According to rev-vdW-DF2//r²SCAN+rVV10, the reaction Mo(CO)6 → Mo(CO)5* + CO* on TiN (100), bare (1.16 nm² cell) (remark: r2SCAN+rVV10 missed its lab check on barriers; a higher saddle may lie on the way; an unconfirmed saddle) has a ΔE‡ (from the adsorbed state) of 0.53 eV and an E_TS relative to the separated reactants of -0.57 eV.